DFT results

Calculations on Cu self-diffusion along the Σ27 (115)[1-10] symmetric tilt grain boundary in fcc Cu with PBEsol (remark: the same calculation in r2SCAN missed its lab check; may depend on the cell's width) yield an E_m of the Cu self-interstitial along [552̄] of 0.67 eV.